Simulation summary

phonons alone in r2SCAN, at 300 K run on MoSi2-type Zr2Pd (I4/mmm), spin-orbit: if heavy finished: phonon contribution to the electrical resistivity at room temperature at the r2SCAN level, with any spin-orbit coupling (SOC) correction included = 20.71 μΩ·cm, r2SCAN electron mean free path at room temperature, including any spin-orbit correction = 7.5 nm
r²SCAN run on BaPbFeMoO₆ (R3m) finished: maximum local moment m_max = 3.74 μ_B, saturation magnetic polarisation Js = 0.36 T, abs(P(EF)) = 100 %, energy of the lowest non-ferromagnetic order relative to the ferromagnetic state = 28 meV per magnetic atom
HSE06 run on AlSiCN (Pmn2₁) finished: calculated minimum direct band gap = 4.78 eV
r²SCAN run on Ir4Sn7Ge (P-43m) finished: bandwidth of hyperbolic dispersion = 0.00 eV, metric chroma (C*) = 6, L* = 74, CIE a* = 2, CIE b* = 6, smallest principal plasma frequency ħω_p = 5.16 eV
r²SCAN run on FeCo5Ga4 (P4/mmm), (110) surface finished: surface formation energy = 1.76 J m-2
r²SCAN run on HfSiOTe₃ (Cmmm) finished: net magnetization = 0.00 μB/atom
r²SCAN run on YIrS₃ (Pnma) finished: E_f = -1.34 eV per atom
r2SCAN, intrinsic part, bands filled at 300 K run on Bi₂InO₅ (Pnma) finished: SHC for spin along the spin-current direction (r2SCAN) = 6 ħ/e S/cm, spin-Hall conductivity (SHC) at the r²SCAN level = 15 ħ/e S/cm